At the r²SCAN+rVV10 level, CaCo2O6 (P-31m, no. 162) (+2.25% uniaxial strain along [11-20]) shows a magnetization M of 0.44 μB per atom.
According to PBEsol, TiWGe2Si2 (F222, no. 22) has a bulk modulus B of 169 GPa.
At the r2SCAN level, LiAlSn2O6 (R3, no. 146) (remark: doubtful) shows a hole effective mass mh* harmonically averaged over directions of 2.046 mₑ.
According to SevenNet-0 (machine-learned potential), LiInS2 (P-3m1, no. 164) has a ΔEf of -0.86 eV per atom.